DFT results

* zincblende InP in F-43m, No. 216, Ni substituting for In: r2SCAN, against HSE06's band edges acceptor CTL w.r.t. VBM 0.57 eV, deepest defect level measured from the nearest band edge 0.57 eV
* monoclinic ZnP2: HSE06 formation enthalpy -0.33 eV/atom [experimental value: ZnP2 (phase not stated): formation enthalpy = -101.7 kJ/mol, or -0.3513 eV/atom (298 K, relative to white phosphorus)]
* Y3BiTe2 in Immm, temperature: 1200: PET-MAD, by heating in classical dynamics first structural phase transition temperature (change in average-structure symmetry, MD with a universal MLIP) 112 K
* Mg2InCr3S8 in R-3m: r2SCAN total magnetic moment per atom 0.00 μ_B/atom